Computed values

Compound, Theory, Remark, DC dielectric constant
amorphous Si0.69La0.24Ca0.07O1.272N0.359, DFT (r2SCAN), a learned potential made the glass, 10.1
amorphous (In2O3)0.361(SnO2)0.639, DFT (r2SCAN), a learned potential made the glass, 15.9
amorphous 90.7SiO2·9.3Li2O, DFT (r2SCAN), a learned potential made the glass, 4.61
amorphous Ge12Si21Te38Se29, DFT (r2SCAN), a learned potential made the glass, 11.4